DFT results

(11-20)-oriented Sc4Pt2AgZn surface (R-3m), thickness t = 7.0 Å / hybrid DFT (HSE06) / calculated energy band gap: 0.0 eV